Calculated properties

| formula | symmetry | functional | result |
|---|---|---|---|
| Bi2SSe2 | Pnnm | DFT (PBEsol) | lattice constant a 5.843 Å; lattice constant b 12.58 Å; lattice constant c 4.025 Å; density 6.825 g/cm³; mean distance to the nearest neighbour 2.843 Å |
| BaSr3AsBiO | I4mm | HISS | transverse speed of sound in a polycrystal 2.315 km/s; elastic Debye temperature 243.3 K |